First-principles data

Calculations on Ta6AuC4Sb (space group Pmmn, No. 59) with DFT (r2SCAN) yield a formation energy per atom of -0.5 eV/atom.